Simulation summary

- hydroxylated α-cristobalite SiO$_2$(101) (4.9 OH/nm², single silanols), etch step (*O)3Si(OCH3) + HCl(g) → (*O)2SiCl(OCH3) + *OH (HCl breaking the Si-O back bond), 1.63 nm² cell: HSE06-D3(BJ)//r2SCAN+rVV10 with a ωB97M-V cluster correction (remark: r2SCAN+rVV10 missed its lab check on barriers) forward barrier from the adsorbed state 1.60 eV, transition-state energy minus the sum of the isolated reactant energies 1.21 eV, reverse barrier 0.35 eV
- clean amorphous InGaZnO$_4$ surface, etch step HF(g) → F (on 1 In and 1 Zn) + H (on 1 O) (HF splitting its H-F bond, starting over In and O), 1.16 nm² cell: r2SCAN+rVV10 (remark: not checked against measurements; no saddle was found; one patch of a glass that a learned potential made; the barrier from the intact adsorbed state is unknown) energy barrier from the start of the reaction path 0.00 eV